Calculated properties

compound & symmetry & system & theory & result \\
\hline
C28H30O2S2 & No. 2 & - & HSE06+D3(BJ) & theoretical band gap 1.4 eV \\
WAlO4 & No. 65 & +1.5% biaxial strain in the (001) plane, other dimensions held & DFT-HSE06 & theoretical band gap 0.0 eV \\
ZrCoCu4 & No. 216 & - & MACE-MPA-0 (machine-learned potential) & shear modulus (Hill average) 64.43 GPa; Young's modulus (Hill average) 169.3 GPa; elastic constant C11 243.9 GPa; elastic constant C12 105.5 GPa; elastic constant C44 61.43 GPa; Poisson's ratio (Hill average) 0.314 \\
NbPtTe4 & No. 10 & - & rev-vdW-DF2 & energy of formation -0.3 eV/atom \\